Q: What does PBEsol ΔSCF on r²SCAN+rVV10 geometries give for a C atom (in C5H2F6O2; bonded to O and 2 C, and to C of the surface) of reacted hexafluoroacetylacetone (enol) (turned into C6H5F6O2 (with CH3 from the slab, on Si)) on amorphous SiO2 with 4.1 Si-CH3 groups/nm² (coverage 0.69 × 10¹⁴ cm⁻²) (remark: not checked against measurements; one small patch, and a learned potential made the glass; other products may be lower)?
A: The BE(C 1s) minus that of C bonded to O and 2 C in H(hfac) gas with non-H neighbors at 1.23, 1.43 and 1.54 Å is -1.49 eV.

Task: estimate the PBEsol ΔSCF on r²SCAN+rVV10 geometries result for a C atom (in C4H12NSi; bonded to N and 3 C) of reacted SiH2(NHtBu)2 (split into C4H12NSi (on Hf and O) and C4H10N (on Hf)) on pristine (-111) facet of m-HfO2 (coverage 0.76 × 10¹⁴ cm⁻²) (remark: not checked against measurements; other products may be lower).
Answer: core-level C 1s binding-energy shift (relative to C bonded to N and 3 C in gaseous SiH2(NHtBu)2) 0.48 eV

Q: What does PBEsol ΔSCF on r²SCAN+rVV10 geometries give for a C atom (bonded to H, 2 C and Hf; one of 10 alike) of intact adsorbed HfCp2Cl2 on bare Mo(110) surface (coverage 0.89 × 10¹⁴ cm⁻²) (remark: not checked against measurements; at best metastable, as a reacted form is lower; a charge-transfer final state, so the main line may lie higher)?
A: The core-level C 1s binding-energy shift (relative to C bonded to H, 2 C and Hf in gaseous HfCp2Cl2, after adding the adsorbate-free surface's work function) is -0.74 eV.

Task: estimate the RPBE ΔSCF on r²SCAN+rVV10 geometries result for a C atom (in CH3; bonded to 3 H, and to 3 Ru of the surface) of reacted HfCp2Me2 (split into C11H13Hf (on Ru) and CH3 (on Ru)) on bare Ru(0001) surface (coverage 0.99 × 10¹⁴ cm⁻²) (remark: not checked against measurements; other products may be lower).
Answer: core-level C 1s binding-energy shift (relative to C bonded to 3 H and Hf in gaseous HfCp2Me2, after adding the adsorbate-free surface's work function) 0.78 eV

Task: estimate the PBEsol ΔSCF on r²SCAN+rVV10 geometries result for a C atom (bonded to O and 2 C, and to O of the surface) of intact adsorbed hexafluoroacetylacetone (enol) on clean α-Al2O3(0001) surface (coverage 0.73 × 10¹⁴ cm⁻²) (remark: not checked against measurements; at best metastable, as a reacted form is lower; a bond of the surface opens).
Answer: BE(C 1s) minus that of C bonded to O and 2 C in H(hfac) gas with non-H neighbors at 1.23, 1.43 and 1.54 Å -0.14 eV

Task: estimate the HSE06 ΔSCF on r²SCAN+rVV10 geometries result for a C atom (in C5H13O2Si; bonded to 3 H and C) of the adsorbed product of the step Si-H* + Si(nPr)(OMe)3 → Si-Si(nPr)(OMe)2* + MeOH on H-covered Si(100)-p(2×1) with all dimers doubly occupied (one H per dimer Si) (coverage 0.85 × 10¹⁴ cm⁻²) (remark: not checked against measurements; the product may have lower forms).
Answer: core-level C 1s binding-energy shift (relative to C bonded to 3 H and C in gaseous Si(nPr)(OMe)3) -0.82 eV

Q: What does PBEsol ΔSCF on r²SCAN+rVV10 geometries give for a C atom (bonded to H, 2 C and Ru; one of 8 alike) of intact adsorbed RuCp2 on bare RuAl(110) (coverage 1.00 per nm²) (remark: not checked against measurements; at best metastable, as a reacted form is lower; the hole is probably overscreened in this small cell; a charge-transfer final state, so the main line may lie higher)?
A: The chemical shift of the carbon 1s binding energy relative to C with one H, 2 C and one Ru as neighbours in ruthenocene vapour, with the surface's pre-adsorption work function added is -0.09 eV.

Q: What does r²SCAN ΔSCF on r²SCAN+rVV10 geometries give for a C atom (bonded to 3 H and C) of intact adsorbed EtSH on Ir(111), with a quarter layer of O in fcc hollows (2×2) (coverage 0.98 per nm²) (remark: not checked against measurements; the hole is probably overscreened in this small cell)?
A: The core-level C 1s binding-energy shift (relative to C bonded to 3 H and C in gaseous EtSH, after adding the adsorbate-free surface's work function) is -0.01 eV and the final-state (screening) part of the C 1s shift (relative to C bonded to 3 H and C in gaseous EtSH, after adding the adsorbate-free surface's work function) is -1.46 eV.

Q: What does r²SCAN ΔSCF on HSE06 geometries give for a C atom (bonded to 1 C at 1.64 Å and 3 Si at 1.91 to 1.93 Å; 1.3 Å into the 4H-SiC from the interface at the Si face (0001) of 4H-SiC) in a stack of SiO2/4H-SiC (polar faces, model 4) (remark: atoms' shifts narrowly missed their lab check; one small model of the interface)?
A: The carbon 1s binding energy minus its average over the interior of the 4H-SiC is 0.72 eV.

Task: estimate the PBEsol ΔSCF on r²SCAN+rVV10 geometries result for a C atom (in CH3; bonded to 3 H, and to In of the surface) of reacted ZnMe2 (split into CH3Zn (on O) and CH3 (on In)) on bare amorphous InGaZnO4 (coverage 0.86 per nm²) (remark: not checked against measurements; one small patch, and a learned potential made the glass; other products may be lower).
Answer: core-level C 1s binding-energy shift (relative to C bonded to 3 H and Zn in gaseous ZnMe2) -0.01 eV

Task: estimate the r²SCAN ΔSCF result for a pair made of C substituting for N and C substituting for Si in beta-trisilicon tetranitride (P63/m, No. 176) (charge -3, on the N site with 3 Si at 1.73 to 1.74 Å, atom: C with 1 C at 1.37 Å, 1 N at 1.46 Å and 1 Si at 1.97 Å, part of the defect) (remark: such values missed their lab check).
Answer: C 1s core-level binding energy shift relative to substitutional C on the Si site in charge state 0 -6.27 eV, initial-state contribution to the C 1s core-level shift relative to substitutional C on the Si site in charge state 0 -5.90 eV and final-state relaxation contribution to the C 1s BE shift (reference: C on the Si sublattice at charge 0) -0.37 eV